Computed values

Calculations on NaTiVO5 (C2/c) with HSE yield a calculated direct band gap of 3.85 eV and a calculated E_g^SOC of 3.85 eV.

Calculations on Y2In3PuTe6 (C2/m, monoclinic) with HSE yield a calculated direct band gap of 0.57 eV.

Calculations on ZnAuO2 (P-1) with HSE yield a calculated direct band gap of 2.13 eV, a calculated E_g^SOC of 1.70 eV and a calculated spin-orbit-corrected direct band-gap energy of 2.07 eV.

With HSE, we obtain for ordered Ba0.5Sr0.5SeO3 (R-3, rhombohedral) a calculated direct band gap of 5.95 eV and a calculated E_g^SOC of 5.65 eV.

Calculations on NaPrTe2 (Fd-3m, cubic) with HSE (remark: 4f levels left out) yield a calculated direct band gap of 1.63 eV, a calculated E_g^SOC of 1.34 eV and a calculated spin-orbit-corrected direct band-gap energy of 1.34 eV.

With GW (G₀W₀@r2SCAN), we obtain for InMoO4 (Cmmm) a calculated direct band gap of 1.68 eV, a calculated E_g^SOC of 1.48 eV, an energy separation between the spin-up and spin-down valence band maxima of 1.91 eV, an energy separation between the spin-up and spin-down conduction band minima of 0.05 eV, a quasiparticle weight at the valence band maximum of 0.73 and a QP renormalization factor Z_CBM of 0.73.

With HSE, we obtain for LaYTe3 (Cmcm, orthorhombic) a calculated direct band gap of 1.06 eV, a calculated E_g^SOC of 0.37 eV and a calculated spin-orbit-corrected direct band-gap energy of 0.93 eV.

Calculations on C16H8Br2O4 (C2/c) with HSE yield a calculated direct band gap of 4.36 eV and a calculated E_g^SOC of 4.35 eV.

With HSE, we obtain for LiAgSnBr4 (Imma, orthorhombic) a calculated direct band gap of 3.53 eV, a calculated E_g^SOC of 3.32 eV and a calculated spin-orbit-corrected direct band-gap energy of 3.45 eV.

Calculations on CrV4S8 (P63/mmc, hexagonal) with HSE yield a calculated direct band gap of 0.96 eV.

With HSE, we obtain for Rb2EuF6 (P-3m1, trigonal) a calculated direct band gap of 2.02 eV.

With r2SCAN+U, we obtain for Tl2CuCdF6 (I4/mmm, tetragonal) a calculated direct band gap of 2.70 eV and a calculated E_g^SOC of 2.70 eV.

With HSE, we obtain for C4H7O2N (P21, monoclinic) a calculated direct band gap of 6.52 eV and a calculated E_g^SOC of 6.52 eV.

With r2SCAN+rVV10, we obtain for Rb6CaTe4 (P63mc, hexagonal) a calculated direct band gap of 2.45 eV and a calculated E_g^SOC of 2.30 eV.

Calculations on Li2PuBr6 (P-31c, trigonal) with r2SCAN+rVV10 yield a calculated direct band gap of 0.95 eV and a calculated E_g^SOC of 0.78 eV.

Calculations on Rb2LiTiSb2 (Ibam, orthorhombic) with HSE yield a calculated direct band gap of 1.46 eV and a calculated E_g^SOC of 1.46 eV.